Computed values

DFT-r2SCAN run on rhombohedral NiCu₄Sb₂ (space group No. 166) finished: formation energy from the elements = 0.1 eV/atom
PBE0 run on monoclinic CeZr₆Sn₁₆TcO₄₈ (space group No. 12) finished: formation energy from the elements = -2.1 eV/atom
r2SCAN+rVV10 run on orthorhombic Cs₂BeI₄ (space group No. 62) finished: formation energy from the elements = -1.4 eV/atom
r2SCAN+U run on Mn2InSbO6 (space group P-1) finished: formation energy from the elements = -1.9 eV/atom
DFT-r2SCAN run on rosiaite (PbSb₂O₆) finished: formation energy from the elements = -1.5 eV/atom
r2SCAN+U run on cubic CeNi₁₆Si₇O₃₂ (space group No. 215) finished: formation energy from the elements = -2.1 eV/atom
DFT-r2SCAN run on CuSiAsTe (space group Pmn21) finished: formation energy from the elements = -0.1 eV/atom
DFT-r2SCAN run on rhombohedral Sc₄P₃ (space group No. 166) finished: formation energy from the elements = -1.4 eV/atom
DFT-HSE06 run on monoclinic K₃YSc₂Se₂S₄ (space group No. 12) finished: formation energy from the elements = -1.9 eV/atom
DFT-r2SCAN run on triclinic La₃MnW₅ReO₂₄ (space group No. 1) finished: formation energy from the elements = -2.6 eV/atom
DFT-r2SCAN run on cubic SrPd₃S₄ (space group No. 223) finished: formation energy from the elements = -0.9 eV/atom
DFT-r2SCAN run on Hf16Nb17Ge15 (space group Cm) finished: formation energy from the elements = -0.6 eV/atom
DFT-r2SCAN run on tetragonal SrZr₂RuSb (space group No. 129) finished: formation energy from the elements = -0.8 eV/atom
DFT-r2SCAN run on cubic BaBe₁₃ (space group No. 226) finished: formation energy from the elements = 0.0 eV/atom
DFT-r2SCAN run on orthorhombic NiIr (space group No. 62) finished: formation energy from the elements = 0.1 eV/atom
DFT-r2SCAN run on α-BaZn₂As₂ (space group No. 62) finished: formation energy from the elements = -0.8 eV/atom
r2SCAN+rVV10 run on LiBeB5As (space group Cmce) finished: formation energy from the elements = -0.2 eV/atom
r2SCAN+rVV10 run on monoclinic Sc₂Te₂Se (space group No. 15) finished: formation energy from the elements = -1.6 eV/atom
r2SCAN+rVV10 run on rhombohedral Y₆MoH₆O₆ (space group No. 148) finished: formation energy from the elements = -2.3 eV/atom
DFT-r2SCAN run on orthorhombic B₁₁C₁₂N₉ (space group No. 42) finished: formation energy from the elements = -0.7 eV/atom
r2SCAN+rVV10 run on orthorhombic NbWTe₄ (space group No. 31) finished: formation energy from the elements = -0.3 eV/atom
BEEF-vdW run on rhombohedral Ti₃Os₅Ge₂ (space group No. 166) finished: formation energy from the elements = -0.4 eV/atom
DFT-r2SCAN run on Ti4Co7Ge4 (space group Fd-3m) finished: formation energy from the elements = -0.5 eV/atom
DFT-r2SCAN run on trigonal Cu₂₁Mn₃Si₃O₁₂(PO₄)₅ (space group No. 143) finished: formation energy from the elements = -1.4 eV/atom
DFT-PBEsol run on NaCaTiNbO6 (space group R3) finished: formation energy from the elements = -2.9 eV/atom
HSEsol run on tetragonal ZrTaRu₂ (space group No. 123) finished: formation energy from the elements = -0.6 eV/atom
DFT-r2SCAN run on cubic NiGe₂ (space group No. 225) finished: formation energy from the elements = -0.1 eV/atom
DFT-r2SCAN run on hexagonal Nd₂Si₃O₉ (space group No. 193) finished: formation energy from the elements = -3.3 eV/atom
DFT-r2SCAN run on rhombohedral Ca₇BeNb₈F₄₈ (space group No. 160) finished: formation energy from the elements = -3.6 eV/atom
DFT-r2SCAN run on Ba2DySbO6 (space group Fm-3m) finished: formation energy from the elements = -3.0 eV/atom
DFT-r2SCAN run on Ni8Zn3GeSi12 (space group Imm2) finished: formation energy from the elements = -0.3 eV/atom
r2SCAN+U run on tetragonal NiTi₂O₆ (space group No. 136) finished: formation energy from the elements = -2.3 eV/atom